crystal & system & theory & remark & core-level Ru 3d5/2 binding energy (from the Fermi level, calibrated to one measured line) [eV] & core-level Ru 3d5/2 binding-energy shift (relative to the substrate's own line) [eV] \\
\hline
bare Ru(0001) surface & surface Ru atom (bonded to 9 Ru, and to Cl and Al of the adsorbate; level with the adsorbate-free surface's top heavy atom; one of 2 alike) beside intact adsorbed AlCl3, surface concentration Γ = 0.99 nm⁻² & PBEsol ΔSCF on r²SCAN+rVV10 geometries & its lab check passed, but had no case like this; at best metastable, as a reacted form is lower & 279.81 & -0.18 \\